Calculated properties

## α-PbO2-type TiO2 with 1 Mg for Ti and 1 W for Ti in 16 formula units, lowest arrangement found, stress-free, space group P1
HSE06 on r2SCAN+rVV10 geometries results
remark: not checked against measurements; the α-PbO2-type cell's phonons weren't tested
theoretical band gap Eg: 4.17 eV

## antipolar orthorhombic (Pbca) HfO2 with Ca on 6.25% of the cation sites and Ta on 12.5% of the cation sites, stress-free, one quasi-random Hf26Ta4Ca2O64 cell
HSE06 on r2SCAN+rVV10 geometries results
remark: not checked against measurements
theoretical band gap Eg (counting any defect levels): 4.74 eV

## layered perovskite Sr5Ti4O13 (Ruddlesden-Popper type) with Zr occupying 1 of the Ti sites in every 2 formula units, sp. gr. C2, zero external stress
HSE06 on r2SCAN+rVV10 geometries results
remark: not checked against measurements
theoretical band gap Eg: 3.37 eV

## tetragonal P42/nmc ZrO2 with Ba and Ta substituting 6.25% and 12.5% of the cations, respectively, fully relaxed, single Zr26Ta4Ba2O64 SQS
r²SCAN results
remark: not checked against measurements; the tetragonal cell is distorted, and is tetragonal only on average
theoretical band gap Eg (counting any defect levels): 3.93 eV

## Y-doped polar orthorhombic ZrO2 (Pca2₁) with Y on 12.5% of cation sites and charge-compensating vacancies on 3.12% of O sites, (001) layer biaxially strained by -2%, one Zr28Y4O62 quasirandom cell, no configurational averaging
HSE06 on r2SCAN+rVV10 geometries results
remark: not checked against measurements; a more distorted form of the stress-free polar phase is lower
theoretical band gap Eg (counting any defect levels): 5.02 eV

## oxygen-doped wurtzite Al0.75Sc0.25N (6.25% of the anion sites) with 2.08% compensating cation vacancies, uniform switching path through layered-hexagonal, (0001) film, ε_biax = -1%, one quasirandom Al35Sc12N45O3 cell
HSE06 on r2SCAN+rVV10 geometries results
theoretical band gap Eg (at the transition state): 3.08 eV

## ZnO with 25% cation-site Ca doping in the layered-hexagonal (h-BN-type) phase, layers held planar, film constrained in plane to the (0001) net of the wurtzite phase, equibiaxial strain -3%, alloy modeled by one Zn36Ca12O48 SQS
DFT-LDA results
remark: the same calculation in HSE06 missed its lab check
theoretical band gap Eg (counting any defect levels): 1.35 eV

## zinc blende AlN co-doped with 2.08% Li and 4.17% Hf on the cation sites, fully relaxed, single Al45Hf2LiN48 SQS
HSE06 on r2SCAN+rVV10 geometries results
remark: this method missed its lab check
theoretical band gap Eg (counting any defect levels): 3.06 eV

## rutile TiO2 codoped with 2 Mg_Ti and 4 Sb_Ti per 12 f.u., lowest arrangement found, stress-free, space group Pmmn
DD-PBE0 on r2SCAN+rVV10 geometries results
remark: not checked against measurements
theoretical band gap Eg: 3.88 eV

## Sr,W-codoped polar orthorhombic HfO2 (Pca2₁) with 6.25% Sr and 6.25% W on the cation sites, zero stress, single Hf28Sr2W2O64 SQS cell, homogeneous polarization switching with polar and spacer layers interchanged
HSE06 on r2SCAN+rVV10 geometries results
remark: another path to the same state is lower
theoretical band gap Eg (at the transition state): 4.28 eV

## (111)-oriented SrTiO3/BaZrO3 perovskite superlattice, period: 1 + 1 cation planes, stress: zero, space group: I-4
DD-PBE0 on r2SCAN+rVV10 geometries results
remark: not checked against measurements; its symmetry isn't settled
theoretical band gap Eg: 4.16 eV

## 8-formula-unit CaTiO3 perovskite supercell with 1 Ba substituted for Ca and 1 Zr for Ti, one SQS supercell relaxed to zero stress, P1 symmetry
DFT-LDA results
remark: not checked against measurements
theoretical band gap Eg: 2.50 eV